Computed values

- tetragonal Sn5C3Ge2 (space group #119): PBEsol (remark: without LO-TO splitting) maximum zone-center phonon frequency (no LO-TO splitting) 522 cm-1
- cubic InSnAs (space group #216): LDA (remark: doubtful; without LO-TO splitting) maximum zone-center phonon frequency (no LO-TO splitting) 93 cm-1